N12-SX run on Sn3SeTe2 (P-3m1), (11-20) surface, 8.7 Å film finished: calculated min. direct gap = 1.198 eV
HSEsol run on Li2MgCdAs2 (P-4m2) finished: calculated E_gap = 1.6 eV
PBEsol run on intermetallic Nb6VPd (#139), (100) facet, 4.6 Å film (remark: doubtful) finished: DOS within ~0.2 eV of EF = 1.304 states/eV per atom
PBEsol run on intermetallic Li2CuSn2 (#141), (001) facet, 9.6 Å film finished: work function Φ = 3.8 eV
HSE06 run on CuGaSiO4 (#24) finished: calculated maximum bandgap in the neighbourhood of the Fermi energy = 2.155 eV, calculated HOMO-LUMO energy gap ΔEHL = 2.155 eV
HSE06+D3 run on Re2SSe2Te (#2), 2D sheet, 2 layers finished: cleavage energy = 0.3 J m⁻²
HSE03 run on intermetallic NiAl2 (#139), (100) facet, 8.0 Å film (remark: doubtful: it includes the strain energy of another functional's geometry) finished: γ_surf = 1.6 J m⁻²
vdW-DF3-opt1 run on Y2Pt6Si (C2/m), (110) surface, 9.5 Å film finished: DOS within ~0.2 eV of EF = 0.487 states/eV per atom
HLE16 run on CsKNaP (P-3m1), (10-10) surface, 9.0 Å film finished: calculated min. direct gap = 0.556 eV
HSEsol run on intermetallic Ca3Pt4Ga2 (#12), (001) facet, 16.9 Å film finished: work function Φ = 3.0 eV
PBEsol run on intermetallic CrIr2Rh (#119) finished: bulk modulus K = 324 GPa
HSE12 run on intermetallic Mn4Co3Ni (#139), (100) facet, 4.0 Å film finished: DOS within ~0.2 eV of EF = 0.208 states/eV per atom, maximum local spin moment = 4.036 μ_B